Simulation summary

When the NiAs-type scandium monotelluride (202̄1) surface is calculated with PBEsol, the E_surf is 0.82 J m-2.
When the (111) surface of Hf2ReB2 [P4/mbm] is calculated with PBEsol, the E_surf is 3.48 J m-2.